First-principles data

Task: estimate the DFT-HSE06 result for the complex formed by a Zn-for-Al substitution and a Li-for-Al substitution in wurtzite AlN (#186) (charge 0, spin 3/2, about Cs symmetry, nucleus: N with 2 Al at 1.86 Å, 1 Li at 1.96 Å and 1 Zn at 2.04 Å, 3.46 Å from the atom with the most spin).
Answer: isotropic part of the nitrogen-14 hyperfine tensor 5.91 MHz, ¹⁴N anisotropic hyperfine constant b (A∥ = a + 2b) 10.7 MHz, ¹⁴N NQCC 5.52 MHz, asymmetry parameter η 0.04, Voronoi spin population of the atom 0.700 electrons and integrated s spin density inside the atomic PAW sphere 0.016 electrons

Q: What does PBEsol on HSE06 geometries give for the complex formed by interstitial H and a Mg-for-B substitution in c-BN (charge -1, spin 1/2, about C3v symmetry, nucleus: N with 4 B at 1.54 to 1.61 Å, 1.83 Å from the atom with the most spin, mean of 3 alike) (remark: this charge is never the stable one)?
A: The isotropic part of the nitrogen-14 hyperfine tensor is 21.7 MHz, the ¹⁴N anisotropic hyperfine constant b (A∥ = a + 2b) is 2.78 MHz, the ¹⁴N NQCC is 0.23 MHz and the Voronoi spin population of the atom is 0.050 electrons.

Q: What does r²SCAN on HSE06 geometries give for O on N's site next to a vacancy of N in wurtzite GaN (P63mc) (charge +1, spin 1/2, about Cs symmetry, nucleus: N with 4 Ga at 1.94 Å, 4.83 Å from the atom with the most spin, mean of 2 alike) (remark: in a test radical the isotropic part was over 25% off the all-electron value)?
A: The isotropic part of the nitrogen-14 hyperfine tensor is 17.7 MHz and the ¹⁴N anisotropic hyperfine constant b (A∥ = a + 2b) is 2.00 MHz.